First-principles data

When triclinic K4Li3AgTi2S8 [P1] is calculated with r²SCAN (remark: doubtful), the electron band mass is 8.89 m₀.
We ran rVV10 on a 2D sheet of rhombohedral Y2CBr2 [R-3m] (thickness 1 layer) and found that its electron band mass is 0.35 m₀.
When monoclinic SiGeS4 [P2_1] is calculated with r²SCAN, the electron band mass is 0.97 m₀.
When trigonal LaH2I [P-3m1] is calculated with HSE06+D3, the electron band mass is 0.82 m₀.
We ran rev-vdW-DF2 on tetragonal Rb2TeCl2Br4 [I4/m] and found that its electron band mass is 0.44 m₀.
When tetragonal MgCdSe2 [P-4m2] is calculated with vdW-DF3-opt1, the electron band mass is 0.13 m₀.
We ran r2SCAN+D3(BJ) on monoclinic SrMg2I6 [C2/m] and found that its electron band mass is 0.47 m₀.
When monoclinic Ga4TeSeS2 [Cm] is calculated with HLE16, the electron band mass is 0.28 m₀.
We ran r²SCAN on orthorhombic MgScGaSe4 [P222] and found that its electron band mass is 0.41 m₀.
We ran rSCAN on KNa3OBr2 [Immm] and found that its electron band mass is 0.36 m₀.
When tetragonal AgBiOSe [P4/nmm] is calculated with N12, the electron band mass is 0.13 m₀.
When monoclinic Mg3SSe2 [Cc] is calculated with N12-SX, the electron band mass is 0.24 m₀.
When tetragonal lithium aluminum disulfide [I-42d] is calculated with HSE06, the electron band mass is 0.42 m₀.
When a sheet of CuAsF5 [C2/c] (2 layers) is calculated with r2SCAN+D3(BJ) (remark: not the ground state; doubtful), the electron band mass is 1.56 m₀.
We ran HISS on monoclinic SnSSe [C2/c] (remark: doubtful) and found that its electron band mass is 0.40 m₀.
We ran r²SCAN on monoclinic BiSb3Te6 [P2_1/m] and found that its electron band mass is 0.20 m₀.